Calculated properties

| crystal | symmetry | system | functional | remark | DOS within ~0.4 eV of EF [states/eV per atom] |
|---|---|---|---|---|---|
| Cd8Au5 | I-43m | neutral Au self-interstitial (Au_i), calculated in a cell of 26 atoms | DFT (PBE) | doubtful | 0.234 |